Relaxed structures from a DFT study of these cases:
- C on Ga's site with added H near the interface of Al2O3 on cation-terminated In0.5Ga0.5As(001)
- C on Ga's site near the interface of Al2O3 on cation-terminated In0.5Ga0.5As(001)

They can include metastable forms and reference structures, such as a clean host or a free molecule. Learned potentials proposed many of the starting structures, and made any amorphous part.

A periodic cell (Al58As48CGa27H2In28O98, net moment 1 μB), relaxed in HSE06:
262
Lattice="11.849 0 0 0 11.7451 0 0.4268 0.5867 31.418" pbc="T T T"
In 6.495 5.634 0.025
In 0.497 0.1 0.077
Ga 9.074 3.124 0.077
O 7.857 10.566 0.129
Ga 2.661 3.296 0.248
In 11.401 6.593 0.269
In 6.129 0.029 0.472
Ga 2.916 9.144 0.84
Ga 8.951 9.25 0.848
As 4.393 4.708 1.537
As 7.648 1.78 1.662
As 10.257 4.683 1.66
As 1.686 1.652 1.844
As 1.538 7.447 1.821
As 7.522 7.438 1.769
As 10.549 10.745 1.882
As 4.431 10.588 2.022
In 5.933 3.228 3.091
In 11.89 3.192 3.136
Ga 9.02 0.326 3.236
Ga 3.094 6.053 3.196
Ga 8.886 6.036 3.253
In 5.996 8.925 3.313
In 0.076 9.082 3.322
Ga 3.009 0.308 3.407
As 4.473 1.755 4.732
As 10.317 1.796 4.729
As 1.685 4.599 4.654
As 7.526 4.586 4.706
As 10.306 7.529 4.688
As 7.633 10.492 4.657
As 4.337 7.545 4.754
As 1.681 10.505 4.803
In 0.092 6.085 6.144
In 6.024 0.19 6.162
In 11.887 0.262 6.18
Ga 3.046 3.169 6.175
Ga 8.926 3.18 6.204
In 5.976 6.079 6.187
Ga 3.019 9.032 6.246
Ga 8.956 9.006 6.162
As 1.673 1.7 7.646
As 10.332 4.635 7.647
As 10.318 10.481 7.626
As 7.589 1.673 7.657
As 4.396 4.617 7.67
As 1.65 7.548 7.675
As 7.586 7.536 7.658
As 4.402 10.502 7.673
Ga 3.002 0.214 9.138
Ga 8.957 0.188 9.099
In 6 3.145 9.132
In 11.939 3.175 9.118
Ga 3.03 6.079 9.125
Ga 8.962 6.062 9.147
In 5.968 8.989 9.118
In 11.889 9.021 9.127
As 10.364 1.648 10.548
As 7.576 10.464 10.547
As 4.381 1.696 10.588
As 7.622 4.55 10.648
As 1.661 4.651 10.611
As 4.403 7.501 10.613
As 10.333 7.53 10.618
As 1.593 10.505 10.624
Ga 2.963 8.969 12.004
Ga 8.905 8.985 12.025
In 5.988 11.941 11.997
Ga 9.051 3.049 12.092
Ga 3.027 3.174 12.054
In 6.031 6.047 12.102
In 11.921 6.076 12.134
In 11.878 0.256 12.158
As 4.382 10.425 13.376
As 7.731 1.422 13.573
As 1.643 1.792 13.558
As 4.471 4.534 13.559
As 10.382 4.535 13.593
As 7.632 7.519 13.566
As 1.601 7.629 13.597
As 10.063 10.581 13.563
C 8.605 11.595 14.395
Ga 3.052 11.93 14.76
Ga 3.078 6.094 14.947
In 6.061 9.146 14.907
Ga 9.032 6.025 15.039
In 6.103 3.044 15.082
In 11.73 9.072 15.117
In 11.889 3.122 15.251
As 7.71 10.921 16
As 1.569 10.725 16.267
As 4.507 1.407 16.365
As 4.529 7.575 16.357
As 10.3 1.418 16.459
As 7.713 4.527 16.549
As 1.791 4.684 16.495
As 10.389 7.405 16.67
Ga 2.914 9.057 17.383
Ga 8.824 9.189 17.378
Ga 3.107 2.914 17.661
In 6.47 6.479 17.751
In 0.358 0.627 18.029
Ga 9.012 2.765 18.012
O 1.557 8.008 18.151
O 7.357 8.296 18.227
In 0.551 6.191 18.301
In 6.071 0.55 18.355
O 1.681 2.147 18.636
O 7.869 1.498 18.946
O 4.389 3.36 18.95
O 8.802 10.206 19.027
H 9.609 3.721 19.086
O 2.883 10.019 19.07
O 3.393 6.038 19.518
O 4.322 0.763 19.639
Al 1.398 9.013 19.57
O 5.803 10.379 19.586
O 6.1 5.894 19.748
Al 7.271 9.356 19.662
O 0.76 4.649 19.78
Al 4.624 4.878 19.779
O 11.55 9.364 19.808
O 11.702 11.781 19.963
Al 1.199 2.99 20.099
Al 10.236 10.667 20.085
Al 4.07 10.835 20.123
O 11.833 6.987 20.456
Al 4.403 2.302 20.611
Al 8.055 1.506 20.761
O 11.512 2.525 20.833
O 6.311 2.235 20.901
O 2.309 8.353 20.937
Al 3.138 6.844 20.994
O 9.61 0.516 21.102
O 2.649 2.979 21.113
O 7.234 8.259 21.106
Al 0.497 5.551 21.251
Al 6.244 6.757 21.324
Al 11.052 8.373 21.304
O 9.623 9.556 21.344
O 4.809 4.072 21.371
O 8.61 3.123 21.509
Al 11.47 0.858 21.615
O 3.24 10.659 21.783
Al 10.341 3.312 21.948
Al 6.757 3.722 21.904
O 7.387 11.97 21.931
O 2.162 5.703 22
O 4.602 6.968 21.966
O 4.349 1.243 22.199
O 10.998 4.942 22.231
O 6.978 5.48 22.324
O 1.29 0.959 22.387
Al 3.105 4.13 22.446
O 9.936 7.428 22.442
Al 8.533 8.588 22.439
Al 2.198 9.286 22.45
O 0.378 9.082 22.499
Al 6.029 1.127 22.618
Al 9.028 11.531 22.793
Al 2.913 12.142 22.818
O 10.907 11.464 23.006
O 11.05 2.362 23.267
O 6.574 2.73 23.355
Al 10.312 6.073 23.477
O 1.647 3.78 23.611
O 2.924 8.132 23.612
O 8.599 9.986 23.622
O 4.203 4.794 23.691
Al 1.072 2.093 23.788
Al 3.85 6.598 23.793
O 7.635 7.725 23.779
Al 11.845 10.245 23.793
O 8.892 1.186 23.953
Al 7.314 6.023 24.016
O 1.828 10.354 24.045
O 8.986 5.214 24.23
O 6.222 0.495 24.384
O 2.829 1.305 24.366
O 11.786 6.394 24.429
Al 7.388 1.804 24.59
Al 1.217 5.143 24.721
O 5.318 6.854 24.725
Al 10.348 1.721 24.914
Al 2.436 9.002 25.074
Al 8.214 8.971 25.055
O 12.126 1.492 25.238
Al 5.074 4.689 25.238
O 6.832 4.826 25.225
O 2.664 5.973 25.24
O 11.061 9.585 25.22
O 6.395 9.581 25.383
O 9.501 7.592 25.525
Al 8.565 4.18 25.708
Al 11.436 7.799 25.689
O 10.269 3.397 25.796
Al 3.73 1.495 25.884
Al 5.431 8.198 25.886
Al 6.127 11.263 25.863
O 7.872 2.554 26.047
O 4.652 3.064 25.961
O 1.28 8.342 26.194
O 3.76 8.793 26.196
O 9.785 0.537 26.291
O 1.062 4.345 26.305
O 4.623 11.848 26.545
O 8.631 9.73 26.657
Al 10.321 10.536 26.68
Al 0.777 1.078 26.837
O 4.556 5.393 26.892
Al 2.648 5.139 27.008
O 11.162 6.606 27.041
Al 9.398 6.689 27.035
O 2.43 1.514 27.124
Al 11.456 3.691 27.093
O 6.597 7.505 27.074
O 12.129 11.206 27.052
O 8.732 5.089 27.246
O 6.989 12.085 27.221
Al 8.493 1.329 27.379
Al 2.634 8.126 27.575
Al 4.873 3.699 27.728
O 11.588 2.094 27.875
O 1.947 6.487 27.969
Al 7.663 8.878 28.004
Al 5.62 6.366 28.115
O 3.126 3.844 28.201
O 10.855 9.48 28.195
Al 12.137 6.235 28.433
O 8.886 7.502 28.445
O 4.196 7.594 28.384
O 6.092 9.73 28.433
Al 5.446 12.154 28.356
O 4.934 2.132 28.469
O 8.762 2.719 28.52
O 6.272 4.656 28.468
Al 0.405 10.428 28.595
Al 8.01 4.266 28.713
O 11.781 4.524 28.685
O 2 9.556 28.666
Al 3.107 1.986 28.758
O 9.265 12.113 28.852
O 3.745 11.932 29.145
Al 10.642 1.391 29.239
Al 10.014 8.502 29.44
Al 5.223 8.587 29.413
O 8.478 9.551 29.475
O 11.471 7.215 29.669
Al 3.06 10.498 29.75
O 11.804 11.768 29.72
O 6.188 7.126 29.751
Al 8.09 11.193 29.78
O 6.532 12.055 29.841
O 1.735 2.144 29.913
Al 0.651 3.547 30.019
O 8.308 4.765 30.444
O 10.899 2.686 30.553
O 4.202 9.392 30.569
H 4.129 3.233 30.692
O 1.495 4.641 31.085
O 10.423 8.777 31.18
O 2.167 10.78 31.236

A periodic cell (Al58As48CGa27H2In28O98, charge -1), relaxed in HSE06:
262
Lattice="11.849 0 0 0 11.7451 0 0.4268 0.5867 31.418" pbc="T T T"
In 6.504 5.624 0.04
In 0.478 0.105 0.076
Ga 9.081 3.123 0.085
O 7.867 10.58 0.112
Ga 2.656 3.294 0.245
In 11.408 6.596 0.272
In 6.138 0.04 0.461
Ga 8.955 9.258 0.838
Ga 2.911 9.164 0.85
As 4.39 4.707 1.535
As 7.65 1.788 1.668
As 10.26 4.687 1.663
As 1.678 1.656 1.839
As 7.529 7.446 1.765
As 1.541 7.457 1.823
As 10.55 10.744 1.885
As 4.439 10.602 2.021
In 5.929 3.237 3.103
In 11.889 3.191 3.149
Ga 9.025 0.328 3.242
Ga 3.098 6.058 3.201
Ga 8.888 6.045 3.26
In 6.001 8.934 3.317
In 0.076 9.083 3.336
Ga 3.008 0.318 3.408
As 4.466 1.764 4.735
As 10.319 1.792 4.738
As 1.688 4.602 4.653
As 7.521 4.599 4.712
As 10.305 7.53 4.699
As 7.64 10.499 4.655
As 4.343 7.55 4.753
As 1.682 10.515 4.807
In 6.035 0.208 6.161
In 11.891 0.261 6.21
Ga 3.037 3.174 6.192
Ga 8.916 3.178 6.208
In 0.088 6.073 6.154
In 5.979 6.096 6.211
Ga 8.957 9.016 6.178
Ga 3.027 9.041 6.251
As 10.323 4.617 7.644
As 10.299 10.497 7.648
As 1.671 1.71 7.671
As 7.581 1.686 7.672
As 4.399 4.617 7.676
As 1.648 7.55 7.658
As 7.586 7.559 7.676
As 4.426 10.516 7.659
Ga 3.047 0.231 9.14
Ga 8.959 6.047 9.148
Ga 3.026 6.085 9.117
In 11.882 9.011 9.121
Ga 8.938 0.21 9.151
In 11.871 3.125 9.158
In 6 3.16 9.17
In 6.002 9.054 9.152
As 10.328 1.613 10.642
As 4.428 1.677 10.64
As 1.626 4.641 10.565
As 4.415 7.528 10.57
As 10.322 7.514 10.597
As 1.629 10.501 10.554
As 7.6 10.489 10.637
As 7.645 4.545 10.674
Ga 2.974 3.165 12.009
Ga 2.962 8.978 11.957
In 6.071 6.115 12.057
In 11.916 6.075 12.11
Ga 9.046 9.03 12.093
Ga 8.971 2.989 12.239
In 11.817 11.784 12.153
In 6.042 11.964 12.159
As 1.574 1.714 13.445
As 4.331 4.714 13.406
As 4.301 10.454 13.375
As 10.341 4.583 13.592
As 1.603 7.642 13.552
As 7.638 7.567 13.582
As 10.069 10.572 13.653
As 7.469 1.65 13.877
Ga 3.003 11.991 14.785
Ga 3.105 6.224 14.891
In 5.984 9.167 14.864
In 5.815 3.322 14.999
In 11.652 9.003 14.955
In 12 3.211 15.071
Ga 8.962 6.015 15.076
C 7.781 0.917 15.616
As 1.508 10.643 16.2
As 7.412 10.918 16.227
As 4.48 1.466 16.291
As 1.938 4.648 16.359
As 4.494 7.646 16.409
As 7.608 4.508 16.536
As 10.358 7.399 16.662
Ga 8.384 2.005 17.133
As 10.796 2.123 17.16
Ga 2.798 9.052 17.481
Ga 8.803 9.229 17.456
Ga 3.149 2.89 17.634
In 6.441 6.488 17.756
In 0.54 6.06 17.988
H 11.045 3.265 18.113
In 0.704 0.381 18.197
O 1.518 7.88 18.202
In 5.939 12.004 18.247
O 7.35 8.273 18.272
O 1.758 2.148 18.665
O 7.763 1.355 18.808
O 4.407 3.346 18.947
O 2.676 10.023 19.116
O 8.741 10.188 19.149
O 3.473 6.049 19.532
O 4.296 0.679 19.628
O 0.749 4.736 19.707
Al 1.195 8.688 19.711
Al 7.194 9.326 19.703
O 5.639 10.183 19.692
Al 4.671 4.858 19.776
O 6.148 5.874 19.767
O 11.397 9.339 19.8
Al 1.222 3.062 20.062
Al 10.204 10.702 20.125
Al 3.957 10.752 20.144
O 11.755 11.735 20.051
Al 8.058 1.489 20.62
Al 4.429 2.269 20.55
O 12.021 7.189 20.597
O 6.338 2.217 20.838
O 11.542 2.561 20.785
Al 3.22 6.856 21.005
O 2.418 8.376 20.983
O 9.636 0.563 21.055
O 2.663 3.022 21.092
O 7.265 8.244 21.149
Al 0.564 5.633 21.201
Al 6.28 6.74 21.338
O 8.641 3.144 21.357
O 4.858 4.057 21.365
Al 11.007 8.462 21.392
O 9.614 9.697 21.502
Al 11.488 0.901 21.623
Al 6.789 3.71 21.832
O 3.225 10.692 21.839
Al 10.357 3.346 21.875
O 7.413 11.946 21.851
O 2.216 5.711 21.982
O 4.656 6.974 22.012
O 11.025 4.996 22.135
O 4.378 1.279 22.166
O 7.038 5.459 22.308
O 1.307 1.002 22.388
Al 3.146 4.138 22.434
O 9.912 7.46 22.445
Al 6.072 1.124 22.544
Al 8.496 8.621 22.492
O 0.392 9.167 22.502
Al 2.214 9.313 22.482
Al 9.037 11.492 22.741
Al 2.941 0.462 22.798
O 10.915 11.523 23.04
O 11.054 2.406 23.219
O 6.633 2.723 23.287
Al 10.353 6.074 23.426
O 1.657 3.811 23.601
O 2.923 8.148 23.648
O 4.217 4.812 23.691
O 8.545 10.005 23.685
Al 1.087 2.131 23.776
Al 3.847 6.612 23.799
O 7.618 7.708 23.811
Al 11.863 10.304 23.826
O 8.9 1.179 23.899
Al 7.406 5.985 23.981
O 1.824 10.368 24.107
O 9.05 5.193 24.199
O 6.235 0.495 24.333
O 2.851 1.36 24.346
O 11.796 6.408 24.412
Al 7.405 1.8 24.54
Al 1.224 5.152 24.722
O 5.266 6.839 24.8
Al 10.353 1.701 24.856
Al 2.426 9.014 25.11
Al 8.185 8.966 25.094
O 12.13 1.491 25.205
Al 5.095 4.777 25.245
O 6.87 4.845 25.208
O 11.053 9.589 25.218
O 2.666 5.972 25.258
O 6.37 9.577 25.407
O 9.491 7.595 25.542
Al 8.59 4.164 25.694
Al 11.427 7.806 25.693
O 10.277 3.377 25.774
Al 6.121 11.279 25.823
Al 3.745 1.541 25.867
Al 5.408 8.199 25.928
O 7.876 2.543 26.009
O 4.668 3.113 25.951
O 1.267 8.337 26.217
O 3.743 8.811 26.24
O 9.784 0.527 26.254
O 1.058 4.345 26.3
O 4.627 11.879 26.511
O 8.621 9.725 26.683
Al 10.311 10.535 26.678
Al 0.779 1.079 26.809
O 4.561 5.411 26.927
Al 2.65 5.141 27.01
O 11.162 6.597 27.036
Al 9.399 6.683 27.043
O 12.127 11.21 27.046
O 2.431 1.528 27.099
Al 11.452 3.684 27.079
O 6.595 7.511 27.104
O 8.749 5.074 27.237
O 6.987 12.082 27.195
Al 8.496 1.319 27.343
Al 2.626 8.125 27.601
Al 4.879 3.709 27.72
O 11.588 2.087 27.855
O 1.946 6.481 27.982
Al 7.661 8.869 28.026
Al 5.622 6.368 28.144
O 3.126 3.842 28.194
O 10.857 9.476 28.192
Al 5.451 12.159 28.336
Al 12.133 6.226 28.431
O 4.192 7.599 28.411
O 4.934 2.135 28.451
O 8.774 2.704 28.493
O 6.287 4.653 28.471
O 8.89 7.489 28.459
O 6.099 9.732 28.463
Al 0.399 10.435 28.593
Al 3.105 1.988 28.74
Al 8.023 4.253 28.708
O 11.773 4.514 28.675
O 1.991 9.56 28.681
O 9.266 12.097 28.817
O 3.748 11.93 29.119
Al 10.63 1.394 29.218
Al 10.022 8.498 29.442
Al 5.223 8.59 29.437
O 8.486 9.543 29.488
O 11.47 7.205 29.669
O 11.791 11.771 29.715
O 6.186 7.127 29.773
Al 3.06 10.508 29.753
Al 8.091 11.192 29.764
O 6.54 12.071 29.824
O 1.734 2.138 29.896
Al 0.649 3.54 30.007
O 8.319 4.753 30.437
O 10.896 2.68 30.541
O 4.198 9.405 30.58
H 4.125 3.233 30.687
O 1.493 4.637 31.069
O 10.439 8.785 31.178
O 2.171 10.803 31.237

A periodic cell (Al58As48CGa27H2In28O98, charge -1), relaxed in HSE06:
262
Lattice="11.849 0 0 0 11.7451 0 0.4268 0.5867 31.418" pbc="T T T"
In 6.508 5.644 0.033
In 0.51 0.1 0.091
Ga 9.084 3.127 0.077
O 7.887 10.585 0.124
Ga 2.678 3.297 0.242
In 11.415 6.611 0.271
In 6.156 0.045 0.475
Ga 8.975 9.264 0.849
Ga 2.938 9.155 0.854
As 4.417 4.708 1.537
As 7.679 1.789 1.677
As 10.286 4.686 1.657
As 1.719 1.656 1.843
As 7.556 7.447 1.769
As 1.565 7.45 1.827
As 10.582 10.74 1.888
As 4.466 10.594 2.028
In 0.081 3.199 3.143
In 5.965 3.247 3.108
Ga 9.069 0.331 3.247
Ga 3.132 6.058 3.205
Ga 8.925 6.049 3.26
In 6.043 8.94 3.326
In 0.117 9.088 3.344
Ga 3.051 0.323 3.415
As 4.513 1.765 4.744
As 10.38 1.785 4.735
As 1.732 4.599 4.661
As 7.569 4.601 4.715
As 10.349 7.534 4.705
As 7.69 10.501 4.664
As 4.39 7.548 4.755
As 1.73 10.517 4.812
In 6.093 0.216 6.171
In 0.111 0.271 6.228
Ga 3.09 3.177 6.207
Ga 8.976 3.171 6.193
In 0.14 6.08 6.158
In 6.035 6.104 6.217
Ga 3.085 9.046 6.249
Ga 9.016 9.026 6.192
As 10.386 4.595 7.63
As 1.746 1.709 7.705
As 7.65 1.695 7.672
As 4.463 4.619 7.685
As 1.714 7.554 7.654
As 7.646 7.563 7.687
As 4.488 10.515 7.661
As 10.368 10.51 7.666
Ga 9.026 6.023 9.124
Ga 3.09 6.094 9.119
In 11.966 9.022 9.126
Ga 3.148 0.231 9.174
Ga 9.011 0.235 9.163
In 11.941 3.139 9.175
In 6.074 3.163 9.174
In 6.064 9.066 9.164
As 10.428 7.446 10.543
As 1.72 4.638 10.571
As 4.487 7.528 10.579
As 1.711 10.51 10.569
As 7.689 10.492 10.631
As 4.576 1.661 10.68
As 10.383 1.654 10.678
As 7.686 4.577 10.694
Ga 3.094 3.158 11.993
Ga 3.068 8.996 11.969
Ga 9.139 8.952 11.986
In 0.167 6.068 12.124
In 6.102 6.124 12.119
In 6.259 0.253 12.247
Ga 9.091 3.126 12.248
In 11.927 11.837 12.164
As 1.68 1.774 13.431
As 4.43 10.504 13.361
As 4.399 4.671 13.468
As 1.697 7.642 13.542
As 10.163 10.483 13.527
As 7.714 7.606 13.565
As 10.433 4.638 13.658
As 7.748 1.759 13.988
Ga 3.073 12.003 14.741
Ga 3.071 6.146 14.937
In 11.801 9.062 14.944
In 6.126 9.259 14.861
In 11.899 3.014 15.142
In 5.906 3.305 15.069
Ga 9.012 6.092 15.097
As 10.535 0.693 15.706
C 8.55 1.059 15.78
As 1.573 10.744 16.193
As 4.463 1.504 16.327
As 4.543 7.676 16.337
As 7.6 11.054 16.295
As 1.736 4.684 16.445
As 7.627 4.608 16.56
As 10.418 7.507 16.645
Ga 2.88 9.11 17.379
Ga 8.594 2.301 17.47
Ga 8.848 9.25 17.459
Ga 3.035 2.927 17.628
In 6.42 6.543 17.761
In 0.244 0.629 17.95
H 9.929 2.837 18.072
In 0.505 6.212 18.237
O 1.551 8.014 18.153
O 7.367 8.32 18.249
In 5.977 0.348 18.253
O 1.578 2.16 18.58
O 7.74 1.399 18.898
O 4.319 3.359 18.939
O 2.823 10.037 19.086
O 8.782 10.2 19.128
O 3.381 6.053 19.509
O 4.313 0.72 19.622
Al 1.375 9.002 19.579
O 0.72 4.67 19.743
Al 7.232 9.346 19.702
O 5.713 10.266 19.674
Al 4.595 4.875 19.757
O 6.072 5.897 19.753
O 11.539 9.386 19.852
O 11.651 11.817 19.918
Al 1.16 3.005 20.058
Al 10.224 10.675 20.122
Al 4.027 10.806 20.149
O 11.819 7.012 20.469
Al 4.385 2.287 20.557
Al 8.019 1.496 20.693
O 11.483 2.543 20.818
O 6.288 2.24 20.883
Al 3.123 6.849 20.986
O 2.297 8.36 20.953
O 9.589 0.531 21.101
O 2.612 2.979 21.079
O 7.236 8.238 21.134
Al 0.48 5.559 21.223
Al 6.222 6.751 21.327
Al 11.041 8.38 21.332
O 8.595 3.136 21.425
O 4.782 4.071 21.351
O 9.628 9.58 21.411
Al 11.447 0.874 21.59
O 3.206 10.664 21.811
Al 10.312 3.317 21.927
Al 6.738 3.723 21.869
O 7.367 11.969 21.905
O 2.145 5.7 21.982
O 4.581 6.971 21.974
O 4.328 1.26 22.173
O 10.982 4.945 22.211
O 6.966 5.474 22.32
O 1.264 0.969 22.375
Al 3.093 4.124 22.415
O 9.918 7.424 22.458
Al 8.519 8.586 22.462
O 0.364 9.075 22.529
Al 2.176 9.287 22.469
Al 6.015 1.141 22.579
Al 9.006 11.524 22.774
Al 2.895 12.168 22.8
O 10.895 11.475 22.999
O 11.022 2.381 23.26
O 6.575 2.737 23.326
Al 10.311 6.06 23.468
O 1.631 3.781 23.598
O 2.905 8.133 23.628
O 8.565 9.992 23.642
O 4.181 4.794 23.677
Al 1.043 2.102 23.77
Al 3.83 6.597 23.779
O 7.618 7.716 23.801
Al 11.825 10.256 23.802
O 8.876 1.18 23.939
Al 7.325 6.006 24.005
O 1.801 10.353 24.073
O 8.986 5.199 24.225
O 6.2 0.503 24.362
O 2.813 1.316 24.352
O 11.773 6.386 24.433
Al 7.372 1.806 24.564
Al 1.207 5.135 24.716
O 5.281 6.842 24.74
Al 10.328 1.718 24.901
Al 2.414 9.002 25.089
Al 8.193 8.97 25.069
O 12.107 1.489 25.224
Al 5.056 4.72 25.23
O 6.821 4.83 25.221
O 2.651 5.963 25.244
O 11.04 9.585 25.226
O 6.372 9.581 25.388
O 9.487 7.591 25.538
Al 8.551 4.174 25.71
Al 11.418 7.795 25.692
O 10.253 3.39 25.803
Al 6.112 11.271 25.843
Al 3.722 1.505 25.867
Al 5.411 8.194 25.889
O 7.857 2.547 26.026
O 4.637 3.081 25.951
O 1.26 8.336 26.209
O 3.74 8.789 26.21
O 9.772 0.533 26.282
O 1.05 4.335 26.301
O 4.613 11.857 26.53
O 8.615 9.729 26.666
Al 10.306 10.535 26.68
Al 0.77 1.073 26.818
O 4.543 5.398 26.901
Al 2.636 5.133 27.004
O 11.148 6.595 27.045
Al 9.385 6.686 27.043
O 2.422 1.511 27.11
Al 11.447 3.683 27.092
O 6.58 7.509 27.082
O 12.121 11.204 27.051
O 8.712 5.089 27.247
O 6.981 12.08 27.211
Al 8.482 1.332 27.37
Al 2.624 8.118 27.585
Al 4.863 3.7 27.72
O 11.585 2.083 27.869
O 1.938 6.478 27.972
Al 7.651 8.88 28.012
Al 5.606 6.368 28.124
O 3.114 3.836 28.194
O 10.848 9.477 28.193
Al 12.127 6.227 28.434
O 4.183 7.592 28.402
O 6.082 9.734 28.441
Al 5.448 12.149 28.351
O 4.929 2.129 28.457
O 8.713 2.717 28.509
O 6.254 4.659 28.476
O 8.876 7.501 28.453
Al 0.403 10.42 28.59
Al 3.102 1.977 28.745
Al 7.99 4.268 28.717
O 11.777 4.514 28.684
O 1.995 9.55 28.676
O 9.275 12.117 28.845
O 3.744 11.924 29.134
Al 10.668 1.367 29.243
Al 10.01 8.502 29.44
Al 5.219 8.587 29.42
O 8.474 9.554 29.478
O 11.465 7.208 29.671
O 11.817 11.752 29.726
O 6.188 7.131 29.757
Al 3.06 10.496 29.756
Al 8.101 11.202 29.78
O 6.541 12.061 29.84
O 1.736 2.132 29.906
Al 0.658 3.54 30.015
O 8.313 4.768 30.444
O 10.904 2.677 30.545
O 4.204 9.395 30.576
H 4.141 3.244 30.676
O 1.509 4.633 31.075
O 10.442 8.795 31.171
O 2.184 10.787 31.249
